Simulation summary

| Compound | Symmetry | Case | Functional | Remark | Result |
|---|---|---|---|---|---|
| ZnInAlTe4 | I-4 | - | PET-MAD-S 1.6 (machine-learned potential) | without LO-TO splitting | highest phonon wavenumber at q = 0 (without LO–TO splitting) 308 cm⁻¹ |
| PdCu$_2$ | C2/m | [100] axis strained by +2.4%, remaining dimensions unchanged | r²SCAN+D3(BJ)-ATM | - | near-Fermi-level density of states (DOS, window half-width ≈ 0.2 eV) 0.320 states/eV per atom; ΔE vs. the undeformed cell 5.316 meV atom⁻¹; uniaxial tensile stress (negative in compression) 5.434 GPa |
| Cs2NaRhF6 | Fm-3m | - | PET-MAD-S 1.6+D3(BJ) (machine-learned potential) | - | volume per atom 16.4 Å3/atom |
| BaSb2O6 | P4/mmm | - | GGA-PBEsol | - | lowest zone-center optical phonon frequency (negative if imaginary) 108.5 cm⁻¹ |
| CuF3 | C2/m | - | r²SCAN+D3(BJ) | - | largest single-site spin moment (m$_{max}$) 1.204 Bohr magnetons |
| CaZn2Ga2N4 | Cm | - | r²SCAN | - | average nearest-neighbor distance at the 4-coordinate Zn site 2.086 Å |
| AlWN3 | P21/m | - | MS0 | - | calculated E$_g$ (direct) 2.366 eV |
| Cd2Hg2SeS2Te | Pm | - | HSE | - | calculated E$_g$ (direct) 0.318 eV |
| AgGaSe2O8 | C2/m | - | HSE | - | calculated bandgap energy 3.17 eV |
| NiAg$_5$ | Cmmm | - | GGA-PBEsol | without LO-TO splitting | highest phonon wavenumber at q = 0 (without LO–TO splitting) 194 cm⁻¹ |
| Nb$_2$Pt | I4/mcm | - | r²SCAN | - | electron-phonon resistivity at 300 K 54.1 micro-ohm cm |
| Mg$_3$HgO$_4$ | Pmmm | - | r²SCAN | - | calculated bandgap energy 0.52 eV |
| Hf$_2$Nb$_2$C$_3$N | Pmmm | - | PET-OMat-S (machine-learned potential) | - | G$_{VRH}$ 178.5 GPa; Hill Young's modulus E$_H$ 435.9 GPa; Poisson's ratio from the Hill-averaged bulk and shear moduli 0.221; longitudinal sound velocity v$_l$ (polycrystalline) 6.929 km s⁻¹; aggregate shear-wave velocity V$_S$ 4.148 km s⁻¹; elastic Debye temperature θ$_D$ 599.2 K |
| In$_6$P$_2$AsSb$_3$ | P3m1 | - | vdW-DF-cx | - | calculated bandgap energy 0.00 eV |
| ZrScFePd | I4/mmm | - | HSEsol | doubtful | highest zone-center phonon frequency of the computed cell 252.0 cm⁻¹; enthalpy of mixing ΔH$_{mix}$ from the P4/mmm end members Zr$_2$FePd and Sc$_2$FePd -50.78 meV atom⁻¹ |
| RbKP$_2$F$_8$ | C2 | - | GGA-PBEsol | - | average electron effective mass 1.72 m_e |